Q: What does HSE06 on r2SCAN geometries give for an O atom (bonded to 2 In and 1 Ga at 1.84 to 2.31 Å) in In-Ga-Zn oxide (amorphous, 2:1:3 metal atomic ratio) (defect-free, quenched sample 6) (remark: such values missed their lab check; a learned potential made the glass; the sign means little, as η is near 1)?
A: The ¹⁷O quadrupolar coupling constant C_Q is -5.16 MHz.

Q: What does DFT-r2SCAN give for an O atom (bonded to 4 In and 1 Ga; 2.93 Å from the defect) at an O vacancy holding one H (charge -1; as H on metal; the missing O was bonded to 4 In; nearest metals In at 2.0 Å, In at 2.1 Å, In at 2.3 Å, In at 2.4 Å and In at 3.8 Å) in amorphous In-Ga oxide (In:Ga = 1:1) (remark: such values missed their lab check; a learned potential made the glass; it may ionize in a larger cell; metals trap two of the electrons, and in HSE06 such forms are almost never as stable as charge +1; the sign means little, as η is near 1)?
A: The ¹⁷O quadrupolar coupling constant C_Q is 1.84 MHz and the quadrupolar asymmetry is 0.97.

Q: What does HSE06 on r2SCAN geometries give for an O atom (bonded to 2 Ga and 1 Zn at 1.87 to 1.90 Å) in In-Ga-Zn oxide (amorphous, 1:4:1 metal atomic ratio) (defect-free, quenched sample 5) (remark: such values missed their lab check; a learned potential made the glass)?
A: The ¹⁷O quadrupolar coupling constant C_Q is 6.91 MHz.

Q: What does DFT-r2SCAN give for an O atom (neighbours Ga at 1.97 Å (which has 6 O), In at 2.06 Å (5 O), In at 2.22 Å (6 O), Ga at 2.30 Å (5 O); 2.05 Å from the defect) at an O vacancy (charge +2; the missing O was bonded to 2 In and 1 Ga; nearest metals In at 2.2 Å, In at 2.2 Å, Ga at 2.9 Å, In at 3.1 Å and Ga at 3.2 Å) in amorphous InGaO_x (In/Ga = 2/1) (remark: such values missed their lab check; a learned potential made the glass)?
A: The ¹⁷O quadrupolar coupling constant C_Q is 2.87 MHz and the quadrupolar asymmetry is 0.67.

Q: What does DFT-r2SCAN give for an O atom (bonded to 4 In; 3.61 Å from the defect) at interstitial H (charge -1; as a hydroxyl; nearest metals In at 2.7 Å, In at 2.8 Å, In at 2.8 Å, In at 3.0 Å and In at 3.0 Å) in In-Ga-Zn oxide (amorphous, 10:1:1 metal atomic ratio) (remark: such values missed their lab check; a learned potential made the glass; metals trap two of the electrons, and in HSE06 such forms are almost never as stable as charge +1; includes a lasting rearrangement of the glass)?
A: The ¹⁷O quadrupolar coupling constant C_Q is -1.71 MHz and the quadrupolar asymmetry is 0.82.

Task: estimate the DFT-r2SCAN result for an O atom (bonded to 1 In and 3 Zn; 2.91 Å from the defect) at an O vacancy (charge +2; the missing O was bonded to 4 In; nearest metals In at 1.7 Å, In at 2.5 Å, In at 2.7 Å, In at 2.7 Å and Zn at 3.5 Å) in amorphous InZnO_x (In/Zn = 1/1) (remark: such values missed their lab check; a learned potential made the glass; the structure isn't a minimum in HSE06).
Answer: ¹⁷O quadrupolar coupling constant C_Q -4.03 MHz and quadrupolar asymmetry 0.18

Q: What does HSE06 on r2SCAN geometries give for an O atom (bonded to 3 In and 1 Zn; 3.41 Å from the defect) at an O vacancy holding two H (charge 0; as two H on metals; the missing O was bonded to 1 In and 2 Zn; nearest metals Zn at 2.0 Å, In at 2.1 Å, Zn at 2.3 Å, In at 3.4 Å and In at 3.4 Å) in amorphous InZnO_x (In/Zn = 2/1) (remark: such values missed their lab check; a learned potential made the glass)?
A: The ¹⁷O quadrupolar coupling constant C_Q is 3.30 MHz.

Task: estimate the HSE06 on r2SCAN geometries result for an O atom (bonded to 3 In and 1 Zn; 3.01 Å from the defect) at interstitial H (charge +1; as a hydroxyl; nearest metals Ga at 2.4 Å, Zn at 2.4 Å, Zn at 2.6 Å, In at 2.6 Å and In at 2.7 Å) in In-Ga-Zn oxide (amorphous, 3:2:1 metal atomic ratio) (remark: such values missed their lab check; a learned potential made the glass).
Answer: ¹⁷O quadrupolar coupling constant C_Q -2.00 MHz

Task: estimate the DFT-r2SCAN result for an O atom (bonded to 1 Ga and 3 Zn at 1.85 to 2.12 Å) in amorphous GaZnO_x (Ga/Zn = 1/1) (defect-free, quenched sample 8) (remark: such values missed their lab check; a learned potential made the glass; the sign means little, as η is near 1).
Answer: ¹⁷O quadrupolar coupling constant C_Q 2.55 MHz and quadrupolar asymmetry 0.97

Q: What does DFT-r2SCAN give for an O atom (bonded to 4 Zn; 2.95 Å from the defect) at an O vacancy holding one H (charge +1; as H on metal; the missing O was bonded to 1 In and 3 Zn; nearest metals Zn at 2.0 Å, Zn at 2.2 Å, In at 2.6 Å, Zn at 2.7 Å and Zn at 3.2 Å) in amorphous InZnO_x (In/Zn = 1/5) (remark: such values missed their lab check; a learned potential made the glass)?
A: The ¹⁷O quadrupolar coupling constant C_Q is -0.91 MHz and the quadrupolar asymmetry is 0.27.

Q: What does HSE06 on r2SCAN geometries give for an O atom (bonded to 2 In, 1 Ga and 1 Zn at 1.89 to 2.43 Å) in In-Ga-Zn oxide (amorphous, 2:1:1 metal atomic ratio) (defect-free, quenched sample 8) (remark: such values missed their lab check; a learned potential made the glass)?
A: The ¹⁷O quadrupolar coupling constant C_Q is -2.95 MHz.

Q: What does LAK on r2SCAN geometries give for an O atom (bonded to 1 Ga and 2 Zn; 2.74 Å from the defect) at interstitial H (charge -1; as H on metal; nearest metals Ga at 1.6 Å, In at 2.1 Å, Zn at 2.9 Å, Zn at 3.4 Å and Zn at 3.4 Å) in In-Ga-Zn oxide (amorphous, 1:2:1 metal atomic ratio) (remark: such values missed their lab check; a learned potential made the glass; usually not the lowest form at this charge; includes a lasting rearrangement of the glass)?
A: The ¹⁷O quadrupolar coupling constant C_Q is 5.59 MHz.

Task: estimate the HSE06 on r2SCAN geometries result for an O atom (bonded to 2 Ga and 2 Zn at 1.89 to 2.49 Å) in amorphous GaZnO_x (Ga/Zn = 2/1) (defect-free, quenched sample 7) (remark: such values missed their lab check; a learned potential made the glass).
Answer: ¹⁷O quadrupolar coupling constant C_Q 3.76 MHz

Q: What does HSE06 on r2SCAN geometries give for an O atom (bonded to 3 In and 1 Zn at 2.06 to 2.24 Å) in amorphous In-Ga-Zn oxide (In:Ga:Zn = 4:1:1) (defect-free, quenched sample 7) (remark: such values missed their lab check; a learned potential made the glass)?
A: The ¹⁷O quadrupolar coupling constant C_Q is -3.09 MHz.

Q: What does HSE06 on r2SCAN geometries give for an O atom (bonded to 4 In; to 3 In without the defect; 2.74 Å from the defect) at interstitial H (charge -1; as H on metal; nearest metals In at 1.8 Å, Zn at 1.9 Å, In at 2.8 Å, Zn at 2.9 Å and In at 2.9 Å) in amorphous InZnO_x (In/Zn = 5/1) (remark: such values missed their lab check; a learned potential made the glass; usually not the lowest form at this charge)?
A: The ¹⁷O quadrupolar coupling constant C_Q is 1.30 MHz.

Task: estimate the DFT-r2SCAN result for an O atom (neighbours Zn at 1.97 Å (which has 4 O), Zn at 1.97 Å (4 O), Zn at 1.98 Å (4 O), Zn at 2.25 Å (4 O); 2.31 Å from the defect) at an O vacancy (charge 0; the missing O was bonded to 4 Zn; nearest metals Zn at 1.7 Å, Zn at 1.8 Å, Zn at 2.0 Å, Zn at 3.1 Å and Zn at 3.3 Å) in amorphous GaZnO_x (Ga/Zn = 1/2) (remark: such values missed their lab check; a learned potential made the glass).
Answer: ¹⁷O quadrupolar coupling constant C_Q 2.68 MHz and quadrupolar asymmetry 0.34